Task: estimate the r2SCAN+rVV10 result for the reaction ZrCp(NMe2)3 → Zr(C5H5)(NMe2)2* + NMe2* (dissociative adsorption) on bare monoclinic HfO2(-111) (1.31 nm² cell).
Answer: d(Zr-O) of the new bond, product 1.97 angstrom and d(N-Hf) of the new bond, product 2.09 angstrom

Q: What does r2SCAN+rVV10 give for the reaction O-H* + ZrCp(NMe2)3 → O-Zr(C5H5)(NMe2)2* + HNMe2 (first ligand exchange) on hydroxylated wz-ZnO ((10$\bar{1}$0)) with surface densities of 3.0 terminal OH, 3.0 bridging OH and 3.0 H$_2$O per nm² (cell cross-section 1.34 nm² parallel to the surface)?
A: The d(Zr-O) of the new bond, product is 2.14 angstrom.